Crystal, Symmetry, System, Theory, Result
hexagonal RhB, -, r2SCAN structure, r²SCAN+SOC, "ballistic-limit conductance per cross-sectional area, current crossing the (0001) plane 0.483 ×10¹⁵ S/m²; ballistic-limit conductance per cross-sectional area, current crossing the (10-10) plane 0.348 ×10¹⁵ S/m²; ballistic-limit conductance per cross-sectional area, current crossing the (11-20) plane 0.355 ×10¹⁵ S/m²; ballistic-limit conductance per cross-sectional area, current crossing the (10-11) plane 0.417 ×10¹⁵ S/m²"
Ca1 Ir1 Si3, I4mm, r2SCAN structure, DFT-PBEsol, "ballistic-limit conductance per cross-sectional area, current crossing the (001) plane 0.518 ×10¹⁵ S/m²; ballistic-limit conductance per cross-sectional area, current crossing the (100) plane 0.439 ×10¹⁵ S/m²; ballistic-limit conductance per cross-sectional area, current crossing the (110) plane 0.452 ×10¹⁵ S/m²; ballistic-limit conductance per cross-sectional area, current crossing the (101) plane 0.469 ×10¹⁵ S/m²; ballistic-limit conductance per cross-sectional area, current crossing the (111) plane 0.457 ×10¹⁵ S/m²"